First-principles data

compound & space group & case & theory & atomic volume [Å^3/atom] \\
\hline
Sr4Sb2O & I4mm & -1.2% biaxial strain in the (001) plane & PBEsol & 29.3 \\
CaMg3C6 & Pm & - & PBEsol & 13.5 \\
ScHfZr$_{2}$ & #65 & - & PET-MAD-S 1.6 (machine-learned potential) & 23.5 \\
Ca$_{2}$AgSn & #225 & - & PBEsol & 25.6 \\
GaBNAs & #38 & - & rev-vdW-DF2 & 16.7 \\
BaRu$_{2}$C$_{2}$ & #139 & - & MS1 & 16.4 \\
half-Heusler YPdSb & #216 & -1.2% biaxial strain in the (001) plane & r2SCAN & 23.4 \\
BeZnPb$_{2}$Sb$_{2}$As$_{2}$ & #1 & - & PET-MAD-S 1.6 (machine-learned potential) & 27.8 \\